First-principles data

| crystal | symmetry | functional | result |
|---|---|---|---|
| rhombohedral KNbO3 | R3m | DFT (r2SCAN) | maximum thickness-shear electromechanical coupling coefficient k² 89.7 % |
| Cd(IO3)2 | P1 | DFT (PBEsol) | maximum thickness-shear electromechanical coupling coefficient k² 32.2 %; maximum e$_{31}$,f 0.37 C m⁻²; maximum energy harvesting figure of merit e$_{31}$,f²/ε 1.1 GPa |